Computed values

With DFT-r2SCAN, we obtain for the (105) surface of CaPt2Be2 [I4/mmm] a work function of 3.34 eV. With DFT-r2SCAN, we obtain for a (110) slab of SrLiO [P4/nmm, tetragonal] a work function of 2.08 eV. With DFT-r2SCAN, we obtain for a (113) slab of Al$_4$CuSc [P4/mmm, tetragonal] a work function of 4.17 eV. With DFT-r2SCAN, we obtain for the (0001) surface of Hf3MoAl2 [P-3m1] a work function of 3.69 eV. Calculations on the (110) surface of Na4Ag2O [I4/mmm] with DFT-r2SCAN yield a work function of 2.17 eV. With DFT-r2SCAN, we obtain for a (102) slab of NiLaC [P4$_2$/mmc, tetragonal] (without spin polarization) a work function of 2.78 eV. With DFT-r2SCAN, we obtain for a (210) slab of MnNdB$_4$ [Pbam, orthorhombic] a work function of 3.57 eV. Calculations on a (100) slab of GeSi$_3$ [Pna2$_1$, orthorhombic] with DFT-r2SCAN yield a work function of 4.82 eV. With DFT-r2SCAN, we obtain for a (114) slab of IrNb$_6$Si [P$\bar{4}$m2, tetragonal] a work function of 3.93 eV. Calculations on a (112) slab of Ir$_3$Ge [I4/mcm, tetragonal] with DFT-r2SCAN yield a work function of 5.04 eV. With r²SCAN+rVV10, we obtain for a (010) slab of Pb$_2$Zr$_5$Te [Cmcm, orthorhombic] a work function of 4.44 eV. With DFT-r2SCAN, we obtain for the (170) surface of YGaAlSi [Cmcm] a work function of 4.10 eV.